BEEF-vdW on rev-vdW-DF2 geometries run on adsorbate-free wurtzite-structure ZnO(10-10), ordered monolayer of the thiol C12H10S (R-SH → RS* + H*, R = biphenyl-4-yl, H* on a surface anion) (remark: not checked against measurements; a small difference, which magnifies errors) finished: ΔE_rxn per additional molecule for a coverage change from 2.39 to 2.98 nm⁻² (exothermic if negative) = -3.3 eV, ΔE_rxn per additional molecule for a coverage change from 2.98 to 3.98 nm⁻² (exothermic if negative) = -1.6 eV
HSE06 ΔSCF on r²SCAN+rVV10 geometries run on NH2/H-terminated Si(100)-(2×1) (one of each per dimer, all NH2 on the same side of the dimer row), Al atom (bonded to O and 2 C, and to N of the surface) of intact adsorbed AlMe2(OiPr), adsorbate coverage of 0.85 per nm² (remark: its lab check passed, but had no case like this; its calibration, in a metal, may not carry over) finished: Al 2p3/2 core-level binding energy (CLBE, from the surface's pre-adsorption vacuum level, aligned to one measured peak) = 76.72 eV
HSE06 run on SiO2/Al0.25Ga0.75N system (polar Al0.25Ga0.75N orientations), added O atom (bonded to 2 Al at 1.81 to 1.82 Å and 1 Ga at 1.94 Å; 1.0 Å into the Al0.25Ga0.75N from the interface at the N face (000-1) of Al0.25Ga0.75N) at an N dangling bond (backed by two Al and one Ga) with O in place of the N (charge 0; 1.0 Å into the Al0.25Ga0.75N from the interface at the N face (000-1) of Al0.25Ga0.75N) in a stack (remark: one small model of the interface) finished: ground-state intrinsic atomic orbital (IAO) charge on the oxygen atom = -0.83 e
harmonic transition-state theory on rev-vdW-DF2 run on the reaction Al(C2H5)(CH3O)* → Al(CH3O)* + C2H5* on Al-terminated D023-ZrAl3(110) (remark: this method missed its lab check on barriers) finished: lg(k_fwd/s⁻¹) at 200 °C = 3.2, lg(k_fwd/s⁻¹) at 300 °C = 4.7, lg(k_fwd/s⁻¹) at 400 °C = 5.8, log10 of the site-normalized backward rate constant in s⁻¹ at unit coverages, 300 °C = 11.0
r²SCAN-D4//ωB97X-D3(BJ) run on gas-phase ligand-exchange reaction MoF5 + SiCl4 → MoClF4 + SiCl3F (remark: not checked against measurements) finished: heat of reaction ΔH at 298 K = -56.5 kJ/mol
DD-r²SCAN run on anatase (TiO2), V_Ti, spin magnetic moments of 1 and 0 μB in charge states -1 and -2, respectively, metastable in charge state -1 (remark: one charge is never the lowest (negative U); the carrier changes its orbital on the way; the host also self-traps holes; such barriers missed their lab check, and real ones can be far lower) finished: Eb (Marcus), hole capture, q = -2 = 0.00 eV
r²SCAN+rVV10 run on (110) ZnF2 surface, reaction Zn* + PEt3(g) → Zn(PEt3)* at a top Zn atom (originally bonded to 5 F), in-plane supercell area: 1.65 nm2 (remark: not checked against measurements) finished: reaction energy of the ligand's uptake = -2.29 eV
r²SCAN on r²SCAN+rVV10 geometries run on bare Cu(111), C atom (in C11H10Co2O5; bonded to 2 C and 2 Co) of the adsorbed product of the step CCTBA → CO* + C11H10Co2O5* (CCTBA dissociates at its Co-C bond), coverage 1.14 per nm² (remark: the product may have lower forms) finished: ground-state Bader charge of C = -0.24 e, net Bader charge of the core-ionized carbon atom, core-hole charge included = -1.19 e, change in adsorbate Bader electron population from the ground state to the core-hole state (overestimates electron transfer) = 0.90
r²SCAN+rVV10 run on InMe3 adsorbed on β-Si3N4(10-10) with 4.5 NH2 and 4.5 NH per nm², molecular adsorption, coverage 0.76 nm⁻² finished: minimum In-N distance between adsorbate In and surface N = 2.35 Å, maximum change in In–C bond length upon adsorption = 0.041 Å
PBEsol on rescaled r²SCAN geometries run on Ti (P63/mmc), isolated 5.1 nm thick (0001) slab, number of atomic layers N = 22 (remark: functionals differ widely on its moments) finished: DOS at EF = 1.06 states/(eV atom)
r2SCAN run on rhombohedral BaTiO3, Br_O finished: unpaired electron number in the q = +1 state = 0.0, unpaired electron number in the q = 0 state = 1
rev-vdW-DF2 run on bare WC(0001), ending in W, ordered monolayer of the thiol C8H18S (R-SH → RS* + ½ H2, R = octyl), surface density 4.55 molecules per nm², 1 in each cell (remark: not checked against measurements) finished: energy change per molecule on reaction of the gas with the uncoated surface (negative if energy is released) = -3.12 eV, monolayer formation energy per unit area from the uncoated surface and the gas (negative if favourable) = -14.2 eV/nm², substrate workfunction (WF) before SAM deposition = 5.12 eV
optB88-vdW//rev-vdW-DF2 run on SiH3CH3 adsorbed on Ni/Si-terminated NiSi(111) precovered with 6.9 Cl per nm², 1.16 nm² cell (remark: the same calculation in rev-vdW-DF2 missed its lab check on clean surfaces; it binds differently on the clean surface) finished: change in adsorption energy relative to the clean surface (positive = weaker binding) = -0.03 eV
rev-vdW-DF2 run on NH2/RuAl(110), Al/Ru-terminated surface, periodic surface cell of 1.01 square nanometres finished: Φ at 7.9 adsorbates per nm² = 2.78 eV, mean Bader charge per adsorbate at 7.9 per nm² = -0.53 e, Φ at 9.9 adsorbates per nm² = 2.51 eV, mean Bader charge per adsorbate at 9.9 per nm² = -0.56 e, Φ at 11.8 adsorbates per nm² = 2.49 eV, mean Bader charge per adsorbate at 11.8 per nm² = -0.58 e
HSE06 run on nitrogen dangling bond with two Si neighbours and one Ga neighbour plus an added F atom, near the interface of Si3N4 grown on the polar faces of Al0.25Ga0.75N, 1.3 Å into amorphous Si3N4 from interface 1 (metal-polar Al0.25Ga0.75N(0001)/Si3N4) (remark: one site in one model; the site was built around H, so may be tight; a lower structure may be missing; the passivant doesn't stay bonded at the defect; the defect moves or rebonds away from this site; not checked against measurements) finished: energy released on binding a free F atom, with the defect in charge state -1 both before and after = 2.36 eV, energy gain on capture of a neutral F atom from vacuum (Fermi level at the centre of the Al0.25Ga0.75N gap, positive if exothermic) = 2.62 eV, energy cost of removing the bound F as a free atom with EF at the conduction band edge of Al0.25Ga0.75N = 4.48 eV
ωB97M-V/SMD//B3LYP-D4 with no outer waters run on aqueous conversion of [CeF4(H2O)3]⁻ (distorted capped trigonal prismatic, doublet) to [CeF4(H2O)2]⁻ (octahedral, doublet), reaction balanced with liquid water (remark: not checked against measurements) finished: ΔG° at 25 °C = -9.6 kJ/mol
HISS run on ZnSe, Ti_Zn, total magnetic moment 1 μB for q = +1 and 2 μB for q = 0 (remark: such values missed their lab check) finished: vertical luminescence energy for conduction-band electron capture, initial defect charge +1 = 1.15 eV, vertical photoionisation energy for electron release from charge state 0 = 1.88 eV, photon energy of vertical emission on hole capture at charge 0, if radiative = 0.98 eV, vertical hole photoionization energy of the defect in charge state +1 = 1.71 eV
HSE06 ΔSCF on r²SCAN geometries run on amorphous ternary oxide containing indium and gallium in a mole ratio of 1 to 2, O atom (neighbours In at 2.11 Å (which has 5 O), Ga at 2.14 Å (5 O), In at 2.18 Å (6 O), In at 2.19 Å (5 O)), quenched structure 5, no defects (remark: not checked against measurements; a learned potential made the glass) finished: O 1s chemical shift in binding energy, referenced to the average of all O sites in the defect-free film = 0.05 eV
HSE06 (relaxed in HSE06) + transition-state theory with r²SCAN prefactors run on H interstitial in amorphous In-Si-O (In:Si = 14:1), simulation cell of 152 atoms, sample ID 2 (remark: a learned potential made the glass; the activation energy is too high, to judge by measurements on In-Ga-Zn oxides) finished: lg(D / cm² s⁻¹) at 100 °C for q = +1 = -16.8, lg(D / cm² s⁻¹) at 200 °C for q = +1 = -13.7, lg(D / cm² s⁻¹) at 300 °C for q = +1 = -11.7, lg(D / cm² s⁻¹) at 400 °C for q = +1 = -10.2
optB88-vdW//rev-vdW-DF2 run on Ru(C6H6)(tmm) adsorbed on Ru(0001) precovered with 7.5 NH per nm², 1.59 nm² cell, tmm: trimethylenemethane (remark: the same calculation in rev-vdW-DF2 missed its lab check on clean surfaces; the layer has a lower arrangement that the search missed) finished: chemisorption or physisorption energy (negative if bound) = -0.80 eV, change in adsorption energy relative to the clean surface (positive = weaker binding) = 0.85 eV
r²SCAN ΔSCF on r²SCAN+rVV10 geometries run on pristine monoclinic ZrO2(-111), N atom (bonded to 2 C and Sn; one of 2 alike) of intact adsorbed Sn(NMe2)4, adsorbate coverage of 0.75 per nm² (remark: not checked against measurements) finished: N 1s core-level shift relative to N bonded to 2 C and Sn in gas-phase Sn(NMe2)4 = -1.06 eV, initial-state contribution to ΔEB(N 1s), referenced to the N site with one Sn and 2 C neighbors in Sn[N(CH3)2]4(g) = -0.16 eV, screening part of the nitrogen 1s chemical shift, ref. N bound to 2 C and Sn in gaseous TDMASn = -0.90 eV
r2SCAN run on substitutionally I-doped w-CdS (P6_3mc), I on 6.25% of the S sites, 1.2×10²¹ cm⁻³, non-SOC calculation, ordered array of charge-neutral dopants, undoped r2SCAN+rVV10 cell parameters (remark: the same calculation in HSE06 missed its lab check) finished: theoretical bandgap shift upon doping, measured between the host-like band edges = -0.036 eV
HSE06 run on zinc-blende GaP (F-43m), Ge on P's site, charge 0, spin 1/2, about C1 symmetry, nucleus: P with 4 Ga at 2.35 to 2.37 Å, 3.91 Å from the atom with the most spin (remark: sensitive to the k-mesh) finished: integrated spin magnetization in the atom's Voronoi volume = 0.049 electrons, s-orbital spin population in the atom's PAW sphere = 0.002 electrons, atomic p spin population ρp (PAW sphere) = 0.029 electrons, d contribution to the site's PAW-sphere spin magnetisation = 0.001 electrons
HSE06 run on beta-Ga2O3 (C2/m), In_Ga-S_O, charge +1, spin 1/2, on the O site with 3 Ga at a mean 1.91 Å and the Ga site with 6 O at a mean 2.00 Å, about C1 symmetry, nucleus: Ga with 4 O at 1.81 to 1.89 Å, 2.88 Å from the atom with the most spin (remark: this charge is never the stable one; the isotropic part lacks core polarization) finished: isotropic hyperfine parameter a(⁶⁹Ga) = -41.1 MHz, b(⁶⁹Ga) (axial hf term, A∥ = a + 2b) = -1.16 MHz
r2SCAN run on one additional Br atom incorporated in an amorphous Ta36Si14N50 matrix, averaged over cells (remark: not checked against measurements; a most stable site has a host atom moved to another place, and a lower one may have been missed; the glass itself settled at a site, which makes this unsure; a learned potential made the glass) finished: ZPE contribution to the solution energy at the most stable site, referenced to Br2 molecules in the gas phase = 0.02 eV
a mean-field microkinetic model on rev-vdW-DF2 (worse than guessing on published processes) run on NH3-based thermal ALD of iridium from [Ir(η⁵-C5H5)(1,5-COD)] on Ir(100), doses: 10 Pa for 2 s then 100 Pa for 10 s, with 5 s purges, cod: 1,5-cyclooctadiene (remark: this model missed its lab check; the model has no sink for the precursor's carbon, so any that stays limits growth; no growth of Ir, with solid C favoured; that may be false, as this functional puts deposition too far uphill) finished: net growth per cycle of iridium at a deposition temperature of 100 °C = 0.00 atoms/nm², net growth per cycle of iridium at a deposition temperature of 200 °C = 0.00 atoms/nm², net growth per cycle of iridium at a deposition temperature of 300 °C = 0.00 atoms/nm²
PBEsol run on rock-salt AlN with 6.25% of the cations replaced by Mg and 2.08% of the N atoms removed for charge neutrality, 0 GPa, Al45Mg3N47 quasirandom supercell, single configuration (remark: the same calculation in r2SCAN+rVV10 missed its lab check) finished: energy relative to the wurtzite-type (B4) structure = 145.9 meV per formula unit
r2SCAN run on Bi (R-3m), (10-11) cleavage, A7-type, interlayer spacing of 2.01 Å at the cleavage plane finished: number of broken bonds per unit area = 15.2 per nm², longitudinal elastic constant normal to the plane = 58 GPa
DD-r²SCAN run on GaN, Al_Ga-V_N, total magnetic moment 1 μB for q = +2 and 0 μB for q = +1 (remark: one charge is never the lowest (negative U); the pair isn't bound at some charges) finished: total mass-weighted distortion ΔQ (+2/+1) = 3.34 amu^½ Å, maximum displacement of any atom between the q = +2 and q = +1 geometries = 0.21 Å
HSE06-D3(BJ)//r²SCAN+rVV10 run on HfF4 in its bulk form (C2/c), etch reaction HfF4(s) + 4 CF3COOH(g) → Hf(CF3COO)4(g) + 4 HF(g) (remark: only r2SCAN+rVV10 has a lab check's verdict) finished: energy of the overall reaction per atom removed = 3.13 eV
r2SCAN run on zinc blende Al0.75Sc0.25N:As with As on 4.17% of anion sites, 0 GPa, Al36Sc12N46As2 quasirandom supercell, single configuration (remark: not checked against measurements) finished: energy relative to the wurtzite-type (B4) structure = 105.5 meV per formula unit
r²SCAN on rescaled PBEsol geometries run on Co (P63/mmc), isolated 0.79 nm thick (0001) slab, slab of 4 atomic layers, ordered F adlayer (9.6 atoms/nm²) on the top surface (remark: this method missed its lab check on elements' work functions) finished: work function Φ averaged over both faces = 5.55 eV